- MgZn4O5 (Immm): DFT (PBEsol) elastic Debye temperature 548.1 K
- TaV3Pd4 (P-1): PET-OMAD-S (machine-learned potential) elastic Debye temperature 301.2 K
- B3Al3As2Sb4 (P3m1): DFT (r2SCAN) elastic Debye temperature 336.9 K
- CaPd3Ge (Imma, No. 74): DFT (r2SCAN) elastic Debye temperature 225.5 K